With RPBE//r²SCAN+rVV10, we obtain for AlN(10-10), with one NH2 on each top Al and one H on each top N, after replacing 2.2 NH2 per nm² by Cl (0.93 nm² cell) a surface-modification-induced change in vacuum level relative to the electrostatic potential at the slab center of 0.85 eV. Calculations on an α-cristobalite SiO₂(101) surface carrying 4.9 fluorine atoms per nm² that has then adsorbed 4.9 HF per nm² (1.63 nm² cell) with RPBE//r²SCAN+rVV10 (remark: a rebuilt layer, which a real surface needn't reach) yield a surface-modification-induced change in vacuum level relative to the electrostatic potential at the slab center of -0.41 eV.